compound, symmetry, functional, width of hyperbolic range [eV], mean interband ε2 from 800 to 2500 nm
La2MgGa, Cmcm, r2SCAN, 0.00, 41
Y2ScAg, Imm2, r2SCAN, 0.00, 33
ordered Ba0.5Sr0.5PtGa, P-3m1, r2SCAN, 0.16, 25
La4TaN5, I4, r2SCAN, 0.00, 9.1
TiNi9Al2, P4/mmm, r2SCAN, 0.00, 50
Mg2PdIn, P63/mmc, r2SCAN, 0.00, 14
Ba5Rh2Au, I4/mcm, r2SCAN, 0.00, 25
Nb6Mo5Rh, Immm, r2SCAN, 0.00, 59
Ba2PtGa, P21/m, r2SCAN, 0.00, 25
SrPd3, R-3m, r2SCAN, 0.00, 34
Sr2CaPd, Cmcm, r2SCAN, 0.00, 35
Sc4Au3Zn, R-3m, r2SCAN, 0.00, 27
Sc5Rh6Zn, Immm, r2SCAN, 0.00, 44
Ca2Pt2Zn3Ga, Cm, r2SCAN, 0.00, 38
Ca2PdAu3Al4, P-4m2, r2SCAN, 0.00, 48
SrMgAu4Zn2, R-3m, r2SCAN, 0.00, 38
Cu2Al5, C2/c, r2SCAN, 0.00, 81
YSc4Al5, P4/mmm, r2SCAN, 0.00, 22
MnNi2Cu, I-4m2, r2SCAN, 0.00, 46
Sc5N4, R-3m, r2SCAN, 0.00, 19
Zn7Ga6, R-3m, r2SCAN, 0.00, 118
HfZr2Rh, Cmcm, r2SCAN, 0.00, 50
Ca8Mg2Rh, C2/m, r2SCAN, 0.00, 30
Y2NiSi, Amm2, r2SCAN, 0.00, 36